DFT results

compound & symmetry & system & method & remark & E_form [eV] \\
\hline
Ta-Ag-Al compound Ta2AgAl5 & P4/mmm, no. 123 & Ta_{Al}⁰ defect (next to 8 Al and 4 Ta), 32-atom cell, μ_i = μ_i(pure element) & r2SCAN meta-GGA & - & 0.22 \\
HPbOBr & Pnma, no. 62 & Pb_{Br}⁰ defect, 32-atom cell, μ_i = μ_i(pure element) & PET-OMat-S (machine-learned potential) & - & 4.14 \\
Ge5Si7 & P3m1 & neutral Ge vacancy (site 1 of 5), 36-atom cell, Si-rich & PET-OMat-S (machine-learned potential) & - & 2.49 \\
W2Mo2Se7Te & Cm & neutral F interstitial, 24-atom cell, from the pure elements & r2SCAN meta-GGA & doubtful: it includes the strain energy of another functional's geometry & -0.36 \\
barium zirconium oxide (Ba3Zr2O7) & I4/mmm, no. 139 & V_{O}⁰ defect (site 2 of 3), 24-atom cell, μ_i = μ_i(pure element) & MACE-MPA-0 (machine-learned potential) & - & 5.95 \\
palladium arsenide (Pd2As) & P31m, no. 157 & V_{As}⁰ defect (site 2 of 2), in the arsenic-rich limit, using a cell of 27 atoms & DFT (PBEsol) & - & 0.54 \\
copper & Fm-3m, no. 225 & Cu_{i}⁰ defect, 27-atom cell, μ_i = μ_i(pure element) & GFN1-xTB (tight binding) & - & 2.24 \\
Ge3Si5 & Cm & neutral Ge vacancy (site 3 of 3), 32-atom cell, Ge-rich & r2SCAN meta-GGA & doubtful: it includes the strain energy of another functional's geometry & 4.12 \\
platinum nickel silicide (PtNi3Si4) & Amm2, no. 38 & O_{i}⁰ defect, 32-atom cell, μ_i = μ_i(pure element) & r2SCAN meta-GGA & doubtful: it includes the strain energy of another functional's geometry & -0.56 \\
ZrSSe & P3m1, no. 156 & V_{S}⁰ defect, 27-atom cell, μ_i = μ_i(pure element) & r²SCAN+D3(BJ) & - & 4.00 \\
Ru-Cu-Al compound RuCuAl4 & I422, no. 97 & V_{Cu}⁰ defect, 24-atom cell, μ_i = μ_i(pure element) & DFT (PBEsol) & - & 1.17 \\
magnesium orthogermanate & P-3m1, no. 164 & V_{Mg}⁰ defect (site 2 of 2), 28-atom cell, μ_i = μ_i(pure element) & DFT (PBE) & - & 9.89 \\
SnGeSi2O8 & C2, no. 5 & O_{i}⁰ defect, 24-atom cell, μ_i = μ_i(pure element) & r2SCAN meta-GGA & doubtful: it includes the strain energy of another functional's geometry & 1.68 \\
scandium copper aluminum oxide (ScCu2AlO4) & P-3m1, no. 164 & V_{O}⁰ defect (next to 1 Cu and 3 Sc), 32-atom cell, μ_i = μ_i(pure element) & DFT (PBE) & - & 5.39 \\
Ga3AsSb2 & I-4m2, no. 119 & V_{Ga}⁰ defect (next to 4 Sb), 30-atom cell, μ_i = μ_i(pure element) & DFT (PBEsol) & - & 1.84 \\
Hf2TiCN2 & P3m1, no. 156 & V_{N}⁰ defect (site 4 of 4), 36-atom cell, μ_i = μ_i(pure element) & PET-OMat-S (machine-learned potential) & - & 3.61 \\